formula, space group, system, functional, remark, result
gas-phase reaction SiH(CH3)3 → Si(CH3)3 + H, -, -, CCSD(T)//PBE0-D3(BJ), not checked against measurements, enthalpy of reaction at 298 K 394.9 kJ mol⁻¹
gaseous RhH(chd), -, "name: (1,3-cyclohexadiene)hydridorhodium", binary-encounter-Bethe (BEB) theory on Hartree-Fock orbitals with an ωB97M-V threshold, not checked against measurements; Hartree-Fock's electronic state may differ from DFT's, maximum total electron ionization cross section σ_max 20.4 Å²; electron energy at the ionization cross section maximum 74 eV
transition state for O diffusion into Rh(111), -, "oxygen coverage 1.8 nm⁻², connecting the most favorable sites at most 2.15 Å and 2.15–4.3 Å beneath the surface", rev-vdW-DF2, -, "O vib. freq. (fixed host, lower of 2 modes ⊥ to path) 429 1/cm; O local vibrational mode (LVM) frequency, higher of two normal to the migration path, host frozen 607 1/cm"
gaseous Zr(NEtMe)4, -, -, PBE0-D3(BJ), -, shortest Zr–N bond distance between the central atom and a ligand 2.049 angstrom; longest center-to-ligand Zr-N distance 2.064 angstrom; intrinsic atomic orbital (IAO) charge of the central Zr atom 1.38 e; QTAIM charge on the central Zr 2.40 e
a-InGaZnO4, -, "Zn atom (bonded to 4 O; 3.76 Å from the defect) at an O vacancy (charge 0; the missing O was bonded to 2 Ga and 1 Zn; nearest metals Ga at 1.3 Å, Zn at 1.9 Å, Ga at 2.5 Å, Ga at 3.1 Å and Zn at 3.4 Å)", DFT (r2SCAN), not checked against measurements; a learned potential made the glass; with the core hole its sign may differ, "initial-state zinc 1s core-electron binding energy minus its mean value in the film without defects 0.31 eV; ΔEB(Zn 1s, initial state) with respect to the same site in the defect-free cell 0.14 eV"
reaction CH2NC(CH3)NC* + O* → CHNC(CH3)NC* + OH* on the Ir(111) surface, -, -, r2SCAN+rVV10//rev-vdW-DF2, not checked against measurements, "energy change of the surface reaction, each species adsorbed on its own 0.10 eV"
undercoordinated Si atom with three O neighbours near the interface of 4H-SiC/SiO2 on the polar faces of the 4H-SiC, -, "4.6 Å into the amorphous SiO2 from interface 1, the Si face, (0001), of 4H-SiC against SiO2, total charge 0, reaction: Si-H + H2O → Si-OH + H2", hybrid DFT (HSE06), one path at one site in one model; not checked against measurements, "EIS − [E(neutral passivated site) + E(H2O, gas)] -0.08 eV; transition-state energy relative to the isolated neutral passivated site and gas-phase H2O 1.78 eV; ΔE of the final state (reference: passivated site alone at q = 0 and free H2O) -0.77 eV"
β-Si3N4(0001) with 6.0 NH2 and 6.0 NH per nm², -, "band of the C-H stretch of CH3 bonded to N (the highest in wavenumber of 3 such; one mode per cell) at the reacting site after the step N-H* + SiMe2(NMe2)2 → N-SiMe(NMe2)2* + CH4, 1.5 nm² cell", rev-vdW-DF2, the product may have lower forms, mean length of the bonds involved in the stretch 1.097 angstrom
gas-phase ion-pair formation e⁻ + Si(iPr)3 → Si(iPr)2⁻ + iPr⁺ + e⁻, -, -, B2GP-PLYP-D3(BJ)//ωB97X-D3(BJ), not checked against measurements, minimum energy thermochemically required for the reaction at 0 K 9.03 eV
β-ZrF4(-111), -, "reaction Zr(OCH3)* + 3 F* → Zr vacancy + ZrF3(OCH3)(g) at a top Zr atom (originally bonded to 6 F), 1.80 nm² cell", HSE06-D3(BJ)//r2SCAN+rVV10, not checked against measurements, energy cost of releasing the etch product from the surface into the gas phase 2.69 eV
monoclinic HfO2, P21/c, "Sn on Hf's site, charge -1, spin 1/2, about C1 symmetry, nucleus: O with 3 Hf at 2.11 to 2.18 Å, 2.51 Å from the atom with the most spin", PBEsol on HSE06 geometries, this charge is never the stable one, "isotropic ¹⁷O hyperfine constant A_iso -28.4 MHz; axial component of the ¹⁷O hyperfine tensor, (A∥ − A_iso)/2 -6.02 MHz; ¹⁷O quadrupolar coupling constant CQ 0.85 MHz; net spin within the atom's Voronoi cell 0.050 electrons"
first transition state in the aqueous oxidation of the Si-Si bond of SiH(OH)-SiH2 in the ring SiH(OH)(SiH2)4 (a cluster model of amorphous silicon) by HO2⁻, -, "3 further explicit waters, etchant at 1 mol/L, multistep oxidation; at this point: Si-O forms", ωB97M-V/SMD//B3LYP-D4, -, Si-Si Wiberg bond order (bond to the leaving group) 0.92; IAO atomic charge at the Si centre 0.77 e; leaving-silicon IAO charge 0.16 e; Wiberg bond index of the forming Si–O bond 0.20
bare Co(0001), -, "reaction Hf(NMe2)4 → C8H23HfN4* + H* (by C-H scission; Hf(NMe2)4 = tetrakis(dimethylamido)hafnium) at a full inhibitor layer of acetic acid (bound by AcOH → C2H3O2* + ½ H2; 6.8 per nm²), less one molecule per cell,, 1.47 nm² cell, gas at 10 Pa", transition-state theory on optB88-vdW//r2SCAN+rVV10, "not checked against measurements; a product has no bond to the surface, and might desorb; an unconfirmed saddle; assumes that the H is carried off; with estimated vibrations", "log10 of the site-normalised net rate (s⁻¹) at 150 °C, parallel reactions not considered -12.3; log10 of the site-normalised net rate (s⁻¹) at 250 °C, parallel reactions not considered -11.0; log10 of the site-normalised net rate (s⁻¹) at 350 °C, parallel reactions not considered -10.1"
(01-12) InF3 surface, -, "ligand transfer F* + AlCl(CH3)2 → CH3* + AlFCl(CH3), which hands CH3 to a top In atom (originally bonded to 6 F), 1.17 nm² surface cell", RPBE//r2SCAN+rVV10, not checked against measurements, "initial-state adsorption energy E_ads (negative values indicate binding) -1.20 eV; ΔE_rxn (separated reactants → separated products) -0.48 eV; reaction energy from the separated reactants to the adsorbed products, before desorption -0.89 eV; energy to desorb the gaseous product 0.41 eV"
"initially bare Si(100), with buckled dimers (p(2×2)), then modified (added Cl: 8.5 per nm²)", -, "recoil ejection of SiCl3 from the surface, kick along the outward normal to the group SiCl3 as a whole, which has 1 Si-Si bond to the surface and whose Si lies 1.35 Å below the highest atom, 1.18 nm² cell at 0 K", RPBE on r2SCAN geometries, the same calculation in r2SCAN missed its lab check on differences between elements' cohesive energies, "E_removal (neutral SiCl3 to infinite separation, unrelaxed) 1.91 eV"
"Ru(0001), with a full layer of H in fcc hollows", -, "reaction SiMe3(NMe2) → C5H14NSi* + H* (by C-H scission; SiMe3(NMe2) = (dimethylamino)trimethylsilane), 1.01 nm² cell", rev-vdW-DF2//r2SCAN+rVV10, r2SCAN+rVV10 missed its lab check on barriers; a structure isn't fully relaxed; the saddle may be that of another motion, activation barrier from the adsorbed state 1.33 eV; transition-state energy relative to the separated reactants 0.72 eV
the reaction 2 Ni(iPr-dad)2(g) + SiHCl3(g) → Ni2Si(s) + 4 CH3CHCH2(g) + 4 CH3CN(g) + 4 C2H4(g) + 4 HCN(g) + 3 H2(g) + 3 HCl(g), -, "iPr-dad: 1,4-diisopropyl-1,4-diazabutadiene", r2SCAN+rVV10//rev-vdW-DF2, "this method missed its lab check, putting depositions too far uphill", "ZPE-uncorrected reaction energy (electronic energies only) 17.80 eV; reaction free energy ΔG(T = 200 °C, pi = 1 bar for each gas) 0.72 eV; reaction free energy ΔG(T = 300 °C, pi = 1 bar for each gas) -2.38 eV; reaction free energy ΔG(T = 400 °C, pi = 1 bar for each gas) -5.48 eV"
model 2 of the SiO2/Si(001) interface, -, O atom (bonded to 1 H at 0.98 Å and 2 Si at 1.77 to 1.78 Å; bonded to the added H; 4.8 Å into the amorphous SiO2 from the interface) at interstitial H (charge +1; 5.4 Å into the amorphous SiO2 from the interface) in a stack, HSE06 ΔSCF, atoms' shifts narrowly missed their lab check; one small model of the interface, O 1s CLS vs. the same atom with the defect absent 4.03 eV
t-phase HfO2 (space group P42/nmc) with 6.25 cation% C, -, "σ = 0, single SQS configuration, Hf30C2O64", HSE06 on r2SCAN+rVV10 geometries, "the same calculation in r2SCAN+rVV10 missed its lab check; the tetragonal cell is distorted, and is tetragonal only on average", energy above the polar orthorhombic phase (Pca2_1) 21.4 meV per formula unit
amorphous In-Ga-Zn-O (In:Ga:Zn = 10:1:1), -, "O atom (neighbours Zn at 1.95 Å (which has 5 O), In at 2.09 Å (4 O), In at 2.21 Å (6 O); 2.86 Å from the defect) at an O vacancy (charge +1; the missing O was bonded to 3 In and 1 Zn; nearest metals In at 2.2 Å, In at 2.2 Å, Zn at 2.7 Å, In at 2.8 Å and Zn at 3.7 Å)", DFT (r2SCAN), a learned potential made the glass; this form is never the stable one in HSE06, s-orbital spin population in the atom's PAW sphere 0.008 electrons; α minus β p-electron population in the atom's PAW sphere 0.097 electrons
α-quartz SiO2, P3221, "Sc on Si's site, net spin 1 μB at charge 0 and 0 μB at charge -1", DFT (r2SCAN), such values missed their lab check, PL band width W(0 K) for electron capture by the 0 state 0.54 eV
CF2(ads) on W(110), -, -, r2SCAN+rVV10//rev-vdW-DF2, "the same calculation in rev-vdW-DF2 missed its lab check; some starts fell apart, so it may be short-lived", "ΔEf (vs. HF(g), CH4(g), H2(g)) 2.10 eV"
amorphous In-Ga-Zn-O (In:Ga:Zn = 2:1:1), -, "Ga atom (bonded to 4 O; 2.87 Å from the defect) at an O vacancy holding two H (charge +2; as one H on metal and a hydroxyl; the missing O was bonded to 3 In; nearest metals In at 1.9 Å, In at 2.1 Å, In at 2.3 Å, In at 3.1 Å and Ga at 3.3 Å)", DFT (r2SCAN), "not checked against measurements; a learned potential made the glass; without the cell's charged background, about 0.2 eV higher per unit of positive charge; with the core hole its sign may differ", "initial-state gallium 1s core-electron binding energy minus its mean value in the film without defects 0.04 eV; ΔEB(Ga 1s, initial state) with respect to the same site in the defect-free cell 0.16 eV"
interstitial C at the coincidence interface of Si-terminated CoSi2(111) with two sheets of graphene, -, "interfacial area of 1.10 nm² per solute, 3:7 surface-cell matching, rotated 10.9°, strains of 0.1% and 0.1% applied to the graphene", RPBE+D4, "the same calculation in r2SCAN missed its lab check; an idealized interface, with no sites tried inside the graphene", "change in work of separation per solute atom (Rice-Wang model, solute left on the graphene surface, negative for embrittlement) 4.69 eV"
3C-SiC, F-43m, "O on C's site, 3C polytype, charge +1, spin 1/2, about Td symmetry, nucleus: C with 4 Si at 1.89 Å, 5.53 Å from the atom with the most spin, mean of 8 alike", hybrid DFT (HSE06), the cell is far too small for this state, carbon-13 contact hyperfine coupling 13.4 MHz; ¹³C anisotropic hyperfine parameter b (A∥ = a + 2b) 0.01 MHz; net spin within the atom's Voronoi cell 0.002 electrons; s-orbital spin population in the atom's PAW sphere 0.002 electrons
amorphous In-Ga-Zn oxide (In:Ga:Zn = 5:1:6), -, "O atom (bonded to 1 In and 3 Zn; 1.71 Å from the defect) at interstitial H (charge -1; as a hydroxyl; nearest metals Zn at 2.1 Å, In at 2.4 Å, Zn at 2.5 Å, Zn at 2.6 Å and Zn at 2.9 Å)", DFT (r2SCAN), "not checked against measurements; a learned potential made the glass; the structure isn't a minimum in HSE06; it may ionize in a larger cell; metals trap two of the electrons, and in HSE06 such forms are almost never as stable as charge +1; includes a lasting rearrangement of the glass; without the cell's charged background, about 0.2 eV higher per unit of positive charge; with the core hole its sign may differ", "initial-state oxygen 1s core-electron binding energy minus its mean value in the film without defects 0.56 eV; ΔEB(O 1s, initial state) with respect to the same site in the defect-free cell 0.52 eV"
elementary step SiH4* → SiH3* + H* on F-covered Mo(110) with 7.1 preadsorbed F atoms per nm², -, surface cell area 1.12 nm², optB88-vdW//rev-vdW-DF2, "the same calculation in rev-vdW-DF2 missed its lab check on clean surfaces' barriers; the layer rearranges into a higher form than its reference, and a lower one may exist; the clean surface's value is doubtful", "coverage-induced shift of the transition-state energy from its clean-surface value, both relative to the gas phase 0.74 eV"
low-k organosilicate glass (SiCOH) with a 2:3 CH3:Si ratio (Si27C18O45H54 supercell), -, "one He atom, lowest-energy interstitial site of one cell, centre 3 Å from the nearest pristine host atom, shortest contact with the host He···H 3.01 Å", PBE0-D3(BJ) on r2SCAN+rVV10 geometries, not checked against measurements; the glass is a bond-switching model, "solution energy (relative to the free gas, negative if bound) -0.05 eV"
amorphous In-Ga-Zn-O (In:Ga:Zn = 2:1:3), -, "O atom (neighbours Ga at 1.86 Å (which has 4 O), Zn at 2.10 Å (4 O), Zn at 2.19 Å (4 O), In at 2.19 Å (5 O); 2.37 Å from the defect) at an O vacancy (charge 0; the missing O was bonded to 2 In, 1 Ga and 1 Zn; nearest metals In at 1.9 Å, In at 2.2 Å, Ga at 2.4 Å, Zn at 3.0 Å and Zn at 3.4 Å)", LAK ΔSCF on r2SCAN geometries, not checked against measurements; a learned potential made the glass; includes a lasting rearrangement of the glass, O 1s binding energy relative to the average for oxygen in the defect-free film 0.25 eV
H⁻ + Zn(SH)⁺ ion-pair channel of gas-phase ZnH(SH) under electron impact, -, -, PBE0-D3(BJ)//ωB97X-D3(BJ), not checked against measurements, minimum energy thermochemically required for the reaction at 0 K 10.80 eV
the gas-phase dissociation SnH3(iPr)⁻ → SnH3⁻ + iPr, -, -, ωB97M-V//ωB97X-D3(BJ), not checked against measurements; the ion is at best metastable, dissociation energy at 0 K 0.15 eV
pristine Cu(111), -, "reaction HfCp(NMe2)3 → C11H22HfN3* + H* (by C-H scission; HfCp(NMe2)3 = (cyclopentadienyl)tris(dimethylamido)hafnium) at a full inhibitor layer of pyridine (bound by pyridine → C5H4N* + ½ H2; 4.7 per nm²), less one molecule per cell,, 1.48 nm² supercell", optB88-vdW//r2SCAN+rVV10, not checked against measurements, "transition-state energy relative to the separated reactants 0.56 eV; activation barrier from the adsorbed state 1.67 eV; inhibitor-induced shift in transition-state energy (inhibited minus uninhibited surface, each at its best site) 1.09 eV"